Calculated properties

According to PBEsol+DMFT, Os substituting for Fe in FeGe2 (space group I4/mcm) (1 in 8) has a largest persistent d-electron local moment in the paramagnet of 1.065 Bohr magnetons and a largest instantaneous d-electron local moment of 1.929 Bohr magnetons.
At the HSE level, the (100) face of SnGe₄ (space group I4₁/a) (9.2 Å film, hydrogen-capped) shows an electron affinity (EA) of 3.04 eV.